Computed values

orthorhombic InAlN2 (space group Pmc21, no. 26), under biaxial strain of +2.4% in the (001) plane, other dimensions fixed / DFT (PBE) / energy relative to the unstrained cell: 16.24 meV/atom / mean in-plane stress, positive in tension: 8.025 GPa
Ti5SiN8 (space group F-43m), -1% biaxial strain in the (001) plane / PET-MAD-S 1.6 (machine-learned potential) / energy relative to the unstrained cell: 2.796 meV/atom / mean in-plane stress, positive in tension: -4.302 GPa
tetragonal Pd5TlAs (space group P4/mmm, no. 123), ε_[100] = +1%, uniaxial / PET-OMat-S (machine-learned potential) / energy relative to the unstrained cell: 0.505 meV/atom / uniaxial stress, positive in tension: 0.926 GPa
rhombohedral LaY3O6 (space group R3, no. 146), under biaxial strain of -1.5% in the (0001) plane, other dimensions fixed / DFT (PBEsol) / energy relative to the unstrained cell: 8.851 meV/atom / mean in-plane stress, positive in tension: -6.205 GPa